With DFT (PBE), we obtain for a neutral Ni vacancy in Zr2Ni (I4/mcm) (24-atom cell) a density of states within about 0.4 eV of the Fermi level of 1.070 states/eV per atom.

Calculations on a neutral In vacancy (VIn) in InAlO₃ (R32) (40 atoms/cell) with DFT (PBEsol) yield a calculated widest gap near the Fermi level of 2.306 eV and a calculated gap between filled and empty levels of 0.047 eV.